DFT results

crystal, symmetry, case, method, work function [eV]
CsCoF3, P63/mmc, "(11-20) surface, 6.2 Å film", PBEsol, 3.82
intermetallic Au₆CuAl₂, Fmmm, "(001) facet, 6.2-Å-thick slab", r2SCAN+SOC, 4.77
intermetallic IrCo₂Ag, R-3m, "(11-20) facet, 6.6-Å-thick slab", vdW-DF-cx, 4.27
intermetallic Pd₂Al, Pnma, "(100) facet, 10.8-Å-thick slab", WC, 4.22
intermetallic Y₅RhAu₄, P4/mmm, "(101) facet, 10.3-Å-thick slab", r2SCAN+SOC, 3.64
CaYRhGa, Amm2, "(010) surface, 4.0 Å film", BEEF-vdW, 2.92
Ni₂PSiY, I4mm, "(100) facet, 3.9-Å-thick slab", r²SCAN, 3.95
intermetallic Ca₃Sn, P6₃/m, "(10-10) facet, 12.4-Å-thick slab", HSEsol, 2.64